Computed values

Task: estimate the AM05 result for the Ti-Ga-Sn compound Ti$_6$GaSn$_2$ (space group P$\bar{6}$2m).
Answer: density of states within about 0.2 eV of the Fermi level 0.822 states/eV per atom

Task: estimate the evGW0@PBEsol result for MgZn4S3Se2 (space group R3m).
Answer: calculated band gap 2.92 eV

Experimentally, unstrained MnAu2 (tetragonal, I4/mmm) has an ordered moment of 3.04 μB (for Mn, 290 K).
Q: What does PBEsol+SOC give for the Mn-Au compound MnAu$_2$ (space group I4/mmm) (using the TiAu$_2$ cell parameters)?
A: The density of states within about 0.2 eV of the Fermi level is 0.340 states/eV per atom, the largest spin moment on one atom is 3.832 μB and the largest orbital moment on one atom, in size is 0.015 μB.

Task: estimate the optB86b-vdW result for the Mn-Co-Pt-Ni compound MnCoPtNi (space group Pmmm) (ε$_{biax}$ = -0.75% in the (001) plane).
Answer: calculated band gap 0.00 eV